{"compound": "hydroxylated α-Al2O3(0001) surface with 15.3 bridging OH groups per nm²", "system": "band of the umbrella of CH3 bonded to C (2 modes per cell) at the reacting site after the step Ru(dmbd)(CO)3 → Ru(dmbd)(CO)2* + CO (dmbd = 2,3-dimethylbutadiene), cell covering 1.4 square nanometres", "method": "GGA-PBEsol", "remark": "such values missed their lab check in r2SCAN+rVV10; the product may have lower forms", "intensity-weighted band center in the harmonic approximation [1/cm]": 1343}
{"compound": "HF2⁻-induced splitting of Sc(OH)F(H2O)-OSc(OH)2(H2O) (Sc2O3 model cluster) at its Sc–O bond under aqueous conditions", "system": "3 extra explicit H2O, [etchant] = 1 M, incoming ligand coordinates to the metal first", "method": "ωB97M-V/SMD//B3LYP-D4", "remark": "this method missed its lab check; includes the metal's uptake of water; the metal may hold too few waters; forms with a further bridge, which can be much lower, were left out", "relative electronic energy of the pre-reactive complex (separated reactants set to zero) [kJ mol⁻¹]": -172.6, "electronic energy of TS2 (Sc–F bond formation) relative to separated reactants [kJ mol⁻¹]": -196.5, "electronic energy of TS3 (2 H transfers) relative to the separated reactants [kJ mol⁻¹]": -188.0}
{"compound": "decomposition of HCl* to Cl* and H* on the (011) surface of PtSi indexed with b < a < c, Si-terminated and precovered with 10.1 F per nm²", "system": "1.58 nm² of surface per periodic cell", "method": "harmonic transition-state theory on r²SCAN+rVV10//rev-vdW-DF2", "remark": "the same calculation in rev-vdW-DF2 missed its lab check on clean surfaces' barriers; the layer has a lower arrangement that the search missed; the barrier may be far too high, as the path may not begin at the reactant's lowest pose; the surface itself rearranges; counts from the reactant's rearranged layer; the top may be too high, as its layer is in a higher form than the reactant's; may include a further rebuilding of the surface; the saddle is mainly another motion than the bond's breaking", "log10 of the reactive sticking coefficient at 300 °C, neglecting site blocking by the layer": -5.6}
{"compound": "(101) surface of α-cristobalite SiO2 with 4.9 Q³ silanols/nm²", "system": "band of the Si-O stretch of OH bonded to Si (mixed with the bend of OH bonded to Si; motion of the slab's own bonds; 6 modes per cell) at the reacting site before the step O-H* + SiMe3(OMe) → O-SiMe2(OMe)* + CH4, cell covering 1.6 square nanometres", "method": "GGA-PBEsol", "remark": "such values missed their lab check in r2SCAN+rVV10", "intensity-weighted band center in the harmonic approximation [1/cm]": 906}
{"compound": "non-crystalline HfO2 carrying 6.7 OH per nm² of surface", "system": "surface Hf atom (bonded to 5 O, and to O of the adsorbate; 2.9 Å below the adsorbate-free surface's top heavy atom) beside intact adsorbed Ti(OMe)4, surface coverage 0.84 nm⁻²", "method": "HSE06 ΔSCF on r²SCAN+rVV10 geometries", "remark": "its lab check passed, but had no case like this; one small patch, and a learned potential made the glass; its calibration, in a metal, may not carry over; a bond of the surface opens; less sure for a transition metal in a compound", "Hf 4f7/2 BE (vs. E_vac of the adsorbate-free surface, one-point calibration to experiment) [eV]": 20.84}
{"compound": "bare (111)B face of GaAs reconstructed with 2×2 periodicity", "system": "reaction Si2H6(g) → SiH3* + SiH3* (dissociative adsorption) at two atoms of one trimer (bare As and bare As), cell cross-section 1.66 nm² parallel to the surface", "method": "transition-state theory on rev-vdW-DF2//r²SCAN+rVV10", "remark": "r2SCAN+rVV10 missed its lab check on barriers", "log10(rate/s⁻¹) per free site from the gas at 1 Torr, 400 °C": -8.8, "log10(rate/s⁻¹) per free site from the gas at 1 Torr, 550 °C": -6.7, "log10(rate/s⁻¹) per free site from the gas at 1 Torr, 700 °C": -5.2, "base-10 logarithm of the rate constant (s⁻¹) at 400 °C, with the adsorbed state as the initial state": -0.7, "base-10 logarithm of the rate constant (s⁻¹) at 550 °C, with the adsorbed state as the initial state": 1.7, "base-10 logarithm of the rate constant (s⁻¹) at 700 °C, with the adsorbed state as the initial state": 3.4}
{"compound": "Ru(0001) with 0.25 ML of O in hcp hollows, (2×2)", "system": "band of the skeletal bend at N bonded to two C and two Ru (mixed with the Hf-N stretch of N bonded to two C and Hf; motion of the slab's own bonds; the lower in wavenumber of 2 such; one mode per cell) at the reacting site after the step Hf(NMe2)4 → Hf(NMe2)3* + NMe2*, cell covering 1.0 square nanometres", "method": "GGA-PBEsol", "remark": "not checked against measurements; the product may have lower forms", "IR band intensity per simulation cell (electric field along the surface normal) [km/mol]": 3.4}
{"compound": "hydrogen-terminated germanium (111) with one Ge-H bond per top-layer atom", "system": "etch step Br2(g) → Br (on a further Ge) + Br (on the site's own Ge), with the surface's Ge-Ge and Ge-Ge (the named bond) parted, and Ge-H formed (the first reaction of Br2 near the Ge-Ge back bond of (*Ge)3GeH), computational cell spanning 1.25 nm² in the surface plane", "method": "RPBE//r²SCAN+rVV10", "remark": "not checked against measurements", "energy change on adsorption of the intact reactant (negative if bound) [eV]": 0.03, "reaction energy from separated reactants to product [eV]": -0.03}
{"compound": "initially clean Si(100)-p(2×2) buckled-dimer surface with Cl at a coverage of 13.5 × 10¹⁴ cm⁻²", "system": "one impact of a neutral 25 eV Ar atom, normally incident, aimed 1.76 Å from Cl at depth 2.7 Å and 1.50 Å from Si at depth 7.7 Å, substrate temperature 0 K, depths relative to the highest substrate atom, negative above it", "method": "r²SCAN molecular dynamics", "remark": "one trajectory, not a mean", "distance of the incident particle from the nearest target atom 38.3 fs into the simulation [Å]": 2.37, "distance of the incident particle from the nearest target atom 44.9 fs into the simulation [Å]": 2.06, "distance of the incident particle from the nearest target atom 108.5 fs into the simulation [Å]": 1.91, "distance of the incident particle from the nearest target atom 257.7 fs into the simulation [Å]": 2.57, "distance of the incident particle from the nearest target atom 452.7 fs into the simulation [Å]": 2.69, "distance of the incident particle from the nearest target atom 725.7 fs into the simulation [Å]": 4.02}
{"compound": "solid Fe(C8H7F3NOS)2(OtBu) (C8H7F3NOS has SMILES Cc1nc(C=C([O-])C(F)(F)F)sc1C)", "system": "molecular crystal, space group P-1, Z = 2 in the primitive cell", "method": "PBE0-D4//rev-vdW-DF2", "remark": "the same calculation in rev-vdW-DF2 missed its lab check on differences between like compounds", "ΔH_sub(298 K) [kJ mol⁻¹]": 154.9}
{"compound": "ordered Ga0.5Al0.5Sb", "space_group": "P-4m2, no. 115", "system": "substitutional ruthenium impurity at the aluminum site (RuAl), chemically ordered alloy", "method": "DD-RSH-CAM", "distance between Ru and its nearest neighbor Sb in the +1 charge state [Å]": 2.53, "off-centre displacement of the Ru atom at charge +1 [Å]": 0.09, "distance between Ru and its nearest neighbor Sb in the 0 charge state [Å]": 2.55, "off-centre displacement of the Ru atom at charge 0 [Å]": 0.07, "distance between Ru and its nearest neighbor Sb in the -1 charge state [Å]": 2.57, "off-centre displacement of the Ru atom at charge -1 [Å]": 0.02}
{"compound": "ordered Hf0.5Zr0.5O2", "space_group": "Pc, no. 7", "system": "carbon–yttrium complex (CO–YZr), polar orthorhombic phase, Hf and Zr in alternate (001) planes, charge +2, at a 4-fold site of O, C1 symmetry, local vibrational mode: the 2nd highest of 2, an asymmetric O-C-O stretch", "method": "RPBE at r²SCAN's lattice", "remark": "its lab check passed, but had no case like this", "ν_harm [1/cm]": 977}
{"compound": "MgZn3Se4", "space_group": "P-43m", "system": "Ir on Mg's site, an ordered alloy", "method": "HSE", "ZPL energy for electron capture by the +1 charge state [eV]": 1.78, "Franck–Condon relaxation energy on electron trapping by the +1 charge state [eV]": 0.42, "mean phonon energy Eph for capture of an electron by the +1 charge state [meV]": 22, "Huang–Rhys factor (lower bound) for electron capture in the +1 charge state": 19.0, "classical nonradiative multiphonon (NMP) barrier for electron capture in charge state +1 [eV]": 1.08, "PL peak position for radiative electron capture by the +1 charge state [eV]": 1.36}
{"compound": "gaseous SiMe(NMe2)3", "system": "name: tris(dimethylamino)(methyl)silane", "method": "binary-encounter-Bethe (BEB) theory on G0W0 levels//ωB97X-D3(BJ)", "remark": "not checked against measurements", "total electron-impact ionization cross section Q_ion(70 eV) [Å²]": 32.7, "total electron-impact ionization cross section Q_ion(100 eV) [Å²]": 31.6, "total electron-impact ionization cross section Q_ion(200 eV) [Å²]": 24.9, "total electron-impact ionization cross section Q_ion(500 eV) [Å²]": 14.5, "total electron-impact ionization cross section Q_ion(1000 eV) [Å²]": 8.73}
{"compound": "amorphous In-Ga-Zn oxide (In:Ga:Zn = 1:2:1)", "system": "H atom (of a hydroxyl; nearest O at 0.979 and 1.91 Å; its O has Zn at 1.95 Å (which has 4 O), Zn at 1.95 Å (4 O), In at 2.64 Å (4 O)) at interstitial H (charge -1; as a hydroxyl; nearest metals Zn at 2.3 Å, Zn at 2.4 Å, Ga at 2.6 Å, Zn at 2.8 Å and Ga at 3.1 Å)", "method": "HSE06 on r²SCAN geometries", "remark": "such values missed their lab check, which had only other elements; a learned potential made the glass; metals trap two of the electrons, and in HSE06 such forms are almost never as stable as charge +1", "²H NMR quadrupolar coupling parameter C_Q [MHz]": 0.252, "electric field gradient asymmetry parameter": 0.10}
{"compound": "CoCl2 adsorbed on Al/Co-terminated CoAl(110) precovered with 5.5 C2H5 per nm²", "system": "0.91 nm² cell", "method": "optB88-vdW//rev-vdW-DF2", "remark": "the same calculation in rev-vdW-DF2 missed its lab check on clean surfaces; the layer rearranges into a higher form than its reference, and a lower one may exist; it may split as it lands; the search may have missed a lower arrangement of the layer", "adsorption energy difference from the bare surface (positive if weaker) [eV]": 1.04}
{"compound": "a-InGaZnO (In:Ga:Zn = 1:4:1)", "system": "O atom (bonded to 1 In, 2 Ga and 1 Zn; 3.83 Å from the defect) at an O vacancy holding two H (charge +2; as one H on metal and a hydroxyl; the missing O was bonded to 1 In, 1 Ga and 1 Zn; nearest metals Ga at 2.1 Å, Zn at 2.2 Å, In at 2.7 Å, Ga at 2.8 Å and Zn at 3.1 Å)", "method": "HSE06 on r²SCAN geometries", "remark": "such values missed their lab check; a learned potential made the glass", "¹⁷O quadrupolar coupling constant C_Q [MHz]": 2.57}
{"compound": "gaseous Cr(C6H6)(CO)3", "system": "name: (benzene)tricarbonylchromium", "method": "ωB97M-V//ωB97X-D3(BJ)", "Cr 3d character of the orbital vacated on vertical ionization [%]": 62, "C 2p character of the orbital vacated on vertical ionization [%]": 24, "O 2p character of the orbital vacated on vertical ionization [%]": 13, "hole-orbital RMS radius (vertical ionisation) [Å]": 1.7}
{"compound": "Pca2₁ ZrO2 with 6.25% La on cation sites, compensated by vacancies on 1.56% of O sites", "system": "(111) film, equibiaxial strain -3%, one SQS realization (Zr30La2O63), lowest unconstrained path found for polarization switching in 32 f.u.", "method": "HSE06 on r²SCAN+rVV10 geometries", "remark": "not checked against measurements", "polarisation switching barrier [meV per formula unit]": 34.3}
{"compound": "amorphous indium gallium oxide with an atomic In:Ga ratio of 2:1", "system": "O atom (neighbours Ga at 1.98 Å (which has 5 O), In at 2.14 Å (5 O), In at 2.18 Å (6 O), In at 2.27 Å (6 O)), undefected host, quenched structure no. 8", "method": "LAK ΔSCF on r²SCAN geometries", "remark": "not checked against measurements; a learned potential made the glass", "O 1s core-level binding energy shift relative to the O average in the defect-free film [eV]": -0.20}
{"compound": "Re-segregated Mo(110)/Ti(0001) coincidence interface", "system": "one impurity atom per 1.05 nm², near-coincidence match of 15:14 surface cells, in-plane rotation 0.4°, misfit accommodated by straining the titanium 1.4% and -0.6%", "method": "RPBE", "remark": "the same calculation in r2SCAN missed its lab check; an idealized interface, with no sites tried inside the Ti; the partner has distorted; a lower, rearranged form isn't counted; may depend strongly on the coverage; the host has moments that may be an artifact", "Rice-Wang change in cleavage work per impurity atom (negative when embrittling), impurity left on the Ti side of the cleaved interface [eV]": 1.80}
{"compound": "P-stacked heterobilayer of GaSe-structured AlS over HfS2 with the AbC BccB stacking sequence", "system": "sites labeled bottom to top, uppercase for anions and lowercase for cations, strained to the same lattice parameter", "method": "r²SCAN+rVV10", "remark": "not checked against measurements", "energy relative to AbC AbbA stacking [meV per unit cell]": 9.31, "distance from the top atomic plane of the lower layer to the bottom atomic plane of the upper layer [Å]": 3.215, "Δφ (electrostatic potential in vacuum, above minus below) [mV]": 28.6, "frequency of the shearing vibration between rigid layers [1/cm]": 14.7, "rigid-layer breathing mode frequency [1/cm]": 35.3, "net electron gain of the top layer from the bottom layer [×10¹² cm⁻²]": -0.82}
{"compound": "amorphous InGaZnO4 (cooled at 270 K/ps)", "system": "Zn atom (bonded to 4 O; 3.88 Å from the defect) at an O vacancy with one H 3.0 Å away (charge -1; as H on metal; the missing O was bonded to 1 In, 1 Ga and 1 Zn; the metals nearest to the vacant site are Zn at 1.6 Å, In at 2.0 Å, Ga at 2.5 Å, Zn at 3.1 Å and Zn at 3.5 Å)", "method": "LAK on r²SCAN geometries", "remark": "such values missed their lab check; a learned potential made the glass; it may ionize in a larger cell; metals trap two of the electrons, and in HSE06 such forms are almost never as stable as charge +1; includes a lasting rearrangement of the glass; the sign means little, as η is near 1", "⁶⁷Zn C_Q [MHz]": 30.0}
{"compound": "pristine AlN (10-10) facet", "system": "Cl atom (in Cl3Si; bonded to Si, and to Al of the surface; Cl-Si 2.24 Å, Cl-surface Al 2.34 Å) of the adsorbed product of the step Si2Cl6 → SiCl3* + SiCl3* (SiCl3 = trichlorosilyl), surface coverage 1.08 nm⁻²", "method": "HSE06 ΔSCF on r²SCAN+rVV10 geometries", "remark": "its lab check passed, but had no case like this; the product may have lower forms", "Cl 2p3/2 BE (vs. E_vac of the adsorbate-free surface, one-point calibration to experiment) [eV]": 204.73}
{"compound": "attack of water on silicon (modeled by the Si(SiH3)(OH)2-H cluster), aided by NH3(aq), with rupture of the Si–H bond", "system": "associative attack at 1 molar etchant, with 3 more water molecules included explicitly", "method": "ωB97M-V/C-PCM//B3LYP-D4", "remark": "this method missed its lab check; the change with temperature is unreliable", "lg(k/s⁻¹) per bond from Eyring theory at 80 °C and c(etchant) = 1 mol/L": 0.7}
{"compound": "additional rhodium atom in the amorphous AlN matrix", "system": "defect charge 0, ensemble average over cells", "method": "PBEsol on r²SCAN geometries", "remark": "not checked against measurements; a learned potential made the glass", "migration barrier over 10 Å from the lowest-energy site [eV]": 3.09}
{"compound": "Mo(110), with half a layer of O in threefold hollows (2×1)", "system": "F atom (bonded to C; one of 6 alike) of intact adsorbed hexafluoroacetylacetone (enol), coverage 0.89 per nm²", "method": "PBEsol ΔSCF on r²SCAN+rVV10 geometries", "remark": "not checked against measurements; at best metastable, as a reacted form is lower", "core-level F 1s binding-energy shift (relative to F bonded to C in gaseous Hhfac, a mean over 6 such atoms, after adding the adsorbate-free surface's work function) [eV]": -1.89}
{"compound": "bare CoSi2(111), ending in a Si-Co-Si trilayer", "system": "ordered monolayer of the amine C12H27N (R-NH2 → RNH2*, R = dodecyl), grafting density 4.1 molecules/nm², 2 per simulation cell", "method": "r²SCAN+rVV10 on rev-vdW-DF2 geometries", "remark": "this kind of calculation missed its lab check; such changes were mostly too negative; not every molecule is bonded to the surface", "work function shift relative to the uncoated surface [eV]": -2.51}
{"compound": "gaseous Ir(allyl)(CO)3", "system": "name: (allyl)tricarbonyliridium", "method": "binary-encounter-Bethe (BEB) theory on G0W0 levels//ωB97X-D3(BJ)", "remark": "not checked against measurements", "maximum total electron-impact ionization cross section [Å²]": 23.6, "position of the maximum in the electron ionisation cross-section [eV]": 80}
{"compound": "OH⁻ attack on the Si-O bond of Si(OH)3-OH in water", "system": "associative attack at 1 molar etchant, with 6 more water molecules included explicitly", "method": "r²SCAN-D4/SMD//B3LYP-D4", "remark": "this method missed its lab check; the change with temperature is unreliable", "lg(k/s⁻¹) per bond from Eyring theory at 80 °C and c(etchant) = 1 mol/L": 4.1}
{"compound": "diffusion of sulfur along the Σ3 (111)[1-10] symmetrical tilt grain boundary in face-centered cubic iridium", "method": "GGA-PBEsol", "remark": "the same calculation in r2SCAN missed its lab check; the defect probably lies lower away from the boundary", "diffusion barrier of the S interstitial or interstitialcy along [1-10] [eV]": 1.51, "diffusion barrier of the S interstitial or interstitialcy along [11-2] [eV]": 1.51}
{"compound": "ZnO:Zr with compensating cation vacancies, layered hexagonal with the layers fixed flat, cation-site fractions 4.17% Zr and 4.17% vacant", "system": "fully relaxed, single Zn44Zr2O48 SQS", "method": "HSE06 on r²SCAN+rVV10 geometries", "remark": "not checked against measurements", "total energy difference with respect to the wurtzite phase [meV per formula unit]": 90.5}